Simulation summary

compound & system & method & shortest O–Ir interatomic distance [Å] & Bader partial charge on the O solute [e] & Voronoi volume of the oxygen solute atom [Å^3] \\
\hline
oxygen interstitial at the Σ75 asymmetric grain boundary (3 -4 0)/(2 -11 10) in face-centered cubic iridium, misorientation angle 52.2° & ML-potential energy ranking 120 of 132 (1 = lowest energy), solute loading 0.9 atoms per nm² & r²SCAN & 2.00 & -0.94 & 12.0 \\